DFT results

Compound & Symmetry & Method & Remark & ΔH$_{f}$ [eV atom⁻¹] \\
\hline
MoPb$_{3}$O$_{8}$ & Immm & SCAN+rVV10 & doubtful: it includes the strain energy of another functional's geometry & -1.32 \\
Ag$_{2}$CdSnS$_{2}$Se$_{2}$ & Fmm2 & HSE06 & - & -0.45 \\
CoPtB$_{2}$ & C2/m & HSE06 & - & 0.03 \\
CaAl$_{2}$B$_{2}$O$_{7}$ & R$\bar{3}$c & BEEF-vdW & doubtful: it includes the strain energy of another functional's geometry & -2.93 \\
Ba$_{3}$SnN & P6$_{3}$/mmc & r²SCAN & - & -0.73 \\
ZrMoN$_{2}$ & P31m & GGA-PBEsol & - & -1.19 \\
Y4Au4SiGe3 & Cm & PET-OMAD-S (machine-learned potential) & - & -0.91 \\
Be3HgTe4 & P-43m & GGA-PBEsol & - & -0.24 \\
NdIr$_{2}$Ge$_{2}$ & P4/nmm & r²SCAN & doubtful: the cell isn't fully relaxed & -0.79 \\
NdRh2P2 & P4/nmm & r²SCAN & - & -1.22 \\
Al2B2N3As & Cm & r²SCAN & - & -0.65 \\
MgHfPtPd & F$\bar{4}$3m & HSE06 & doubtful: it includes the strain energy of another functional's geometry & -1.00 \\